Calculated properties

IrSi (Pnma, No. 62), Si-rich by 0.2 at.% by RPBE + dilute-defect thermodynamics (remark: the same calculation in r2SCAN missed its lab check on diffusion in compounds; the perfect crystal would probably distort at 0 K; a lower path may exist; the crystal distorts easily, so it may depend on the cell; may not be converged with the cell's size) => apparent activation energy of a-axis diffusion by the Si interstitial mechanism at 300 °C, including defect formation and migration 2.47 eV
Ni3Si (Pm-3m, No. 221), Ni-rich by 0.2 at.% by RPBE + dilute-defect thermodynamics (remark: the same calculation in r2SCAN missed its lab check on diffusion in compounds; uses lower magnetic states in which it wasn't relaxed) => Q_eff (300 °C, Si interstitial, formation + migration) 4.63 eV